- lone K atom on a substrate-free pristine 1T-TiS2 single layer: r2SCAN+rVV10 (remark: not checked against measurements) ΔE‡ for passage through the sheet, relative to the landing site 6.20 eV
- a-InGaZnO (In:Ga:Zn = 2:2:1), In atom (bonded to 6 O at 2.09 to 2.43 Å), defect-free, quenched sample 2: r2SCAN (remark: such values missed their lab check, which had only other elements; a learned potential made the glass; the sign means little, as η is near 1) ¹¹⁵In quadrupolar coupling constant C_Q 171 MHz, quadrupole asymmetry parameter η 0.93
- MoO2Cl(a) → MoOCl(a) + O(a) on the Mo(110) surface with a preadsorbed oxygen density of 8.0 atoms/nm², 1.12 nm² cell: harmonic transition-state theory on RPBE//rev-vdW-DF2 (remark: the barrier may be too high, as the path starts above the reactants' lowest state; the saddle has no imaginary mode on a rigid slab; the layer rearranges into a higher form than its reference, and a lower one may exist) 300 °C reverse rate constant per site at unit coverages, log10(k/s⁻¹) 5.1
- δ-ZnCl2 (100) slab, reaction Zn* + Cl* + CH3OH(g) → Zn(OCH3)* + HCl(g) at a top Zn atom (originally bonded to 4 Cl), 1.82 nm² cell: rev-vdW-DF2//r2SCAN+rVV10 (remark: not checked against measurements) ligand-uptake reaction energy 0.57 eV
- (101) surface of α-cristobalite SiO2 with 4.9 Q³ silanols/nm², band of the bend of OH bonded to Hf and Si (mixed with the bend of OH bonded to Si; motion of the slab's own bonds; 2 modes per cell) at the reacting site after the step Hf-O-H* + SiH3(NiPr2) → Hf-O-SiH3* + HNiPr2 (earlier: HfCl4 binds at O-H and loses Cl as HCl, then H2O replaces the grafted group's Cl with OH, releasing HCl (three times)), 1.6 nm² cell: r2SCAN+rVV10 (remark: such values missed their lab check in r2SCAN+rVV10; the product may have lower forms) harmonic wave number of the lowest-energy mode in the band 993 1/cm, highest harmonic frequency in the band 1012 1/cm, harmonic vibrational frequency for an electric field normal to the surface 996 1/cm, ν̃_harm for in-plane polarised light 1006 1/cm
- InP, Te_{P} defect, with the pure elements as reservoirs: r2SCAN+rVV10 with HSE06 band edges (remark: not checked against measurements) defect formation enthalpy with the Fermi energy at midgap -0.05 eV, ground-state defect charge for E_F − E_V = E_g/2 1 e
- Si40O40N18C10H14 model of amorphous SiOCN with 11 at.% hydrogen, one NH3 molecule, at one cell's bottleneck, in a ring of 7 Si, 2 N and 5 O atoms, centred 1.31 Å from the nearest atom of the undisturbed glass, closest contact H to O 1.53 Å: r2SCAN+rVV10 (remark: not checked against measurements; the glass is a bond-switching model) bottleneck energy of the easiest permeation path through the glass, relative to the permeant in vacuum 0.99 eV, bottleneck energy of the easiest diffusion path through the glass, relative to the most stable site 1.79 eV, zero-point energy (ZPE) correction to the energy barrier for permeation 0.18 eV
- Au substituting for Ta in amorphous Ta2N, mean over sites: RPBE on r2SCAN geometries (remark: not checked against measurements; a learned potential made the glass) site-substitution energy against elemental bulk Au and Ta 2.08 eV
- α-Al2O3 (R-3c), vacancy of O next to a vacancy of O, in its lowest form at each charge: DD-r2SCAN (remark: not checked against measurements) relaxation volume in charge state +2 with the Fermi level at the valence band maximum 2.8 Å^3, relaxation volume in charge state +2 with the Fermi level at the conduction band minimum 18.9 Å^3, gradient of formation energy against tensile biaxial strain, (001) plane, charge +2, p-type limit (E_F at VBM) 95 meV/%, rate of change of the formation energy with uniaxial-stress tensile strain along [100], q = +2, Fermi energy at the valence band edge, lowest value over orientations 13 meV/%, max ∂E_form/∂ε for [100] uniaxial stress, tension positive, maximum taken over orientations, charge state q = +2, ε_F = VBM 60 meV/%
- SiF4 adsorbed on silicon (100)-(2×1) with one NH2 and one H on every dimer, the NH2 groups lined up on the same side of the row, coverage 0.85 per nm², intact: r2SCAN+rVV10 shortest Si-N bond length between adsorbate and surface 2.00 Å, N-H(surf)···F hydrogen bond length (shortest, H···F) 2.15 Å, largest Si-F bond length change upon adsorption 0.055 Å
- gaseous CuI⁺, doublet, cation of: copper monoiodide: ωB97X-D3(BJ) energy of zero-point vibrations 0.013 eV, ω_e 214 1/cm
- wurtzite Al0.83Sc0.17N with Gd on 16.7% of the cation sites, stress-free, one quasi-random Al32Sc8Gd8N48 cell, single domain: r2SCAN (remark: not checked against measurements) piezoelectric constant e33 2.00 C m⁻², piezoelectric constant e31 -0.65 C m⁻², piezoelectric constant e15 -0.34 C m⁻², clamped-film piezoelectric coefficient e31,f -1.69 C m⁻²